First-principles data

We ran DFT-HSE06 on Sr4ZrO6 [R-3c, rhombohedral] and found that its calculated band gap is 5.17 eV.
We ran DFT-r2SCAN on TmMn4Al8 [I4/mmm, tetragonal] and found that its ρ is 5.05 g/cc, its decomposition energy ΔE_d (compound minus competing phases) is -11 meV atom⁻¹ and its N(E_F) is 0.28 per eV per atom.